First-principles data

Crystal; Symmetry; Method; Result
Eu3SbN; Pm-3m; r2SCAN+rVV10; "sizes of spin moments (with spin-orbit coupling, Eu) 6.60 μB; sizes of spin moments (with spin-orbit coupling, N) 0.29 μB; net spin moment (with spin-orbit coupling) 20.90 μB per formula unit"
Rb2NiPu3O12; P-1; r2SCAN+U; "sizes of spin moments (with spin-orbit coupling, Ni) 1.64 μB; net spin moment (with spin-orbit coupling) 5.81 μB per formula unit"
NpSn3; Pm-3m; r²SCAN; sizes of spin moments (with spin-orbit coupling, Np) 3.63 μB
Sc6Sn2P; P-62m; r²SCAN; "sizes of spin moments (with spin-orbit coupling, Sc) 0.36 μB; net spin moment (with spin-orbit coupling) 4.03 μB per formula unit"